- amorphous InGaZnO4 of low density (5.53 g/cm³), O atom (neighbours Ga at 1.88 Å (which has 4 O), Zn at 1.96 Å (4 O), In at 2.40 Å (6 O), In at 2.41 Å (6 O)), defect-free, quenched sample 3: HSE06 ΔSCF on r2SCAN geometries (remark: not checked against measurements; a learned potential made the glass) O 1s core-level shift (CLS) from the mean O binding energy in the pristine film -0.25 eV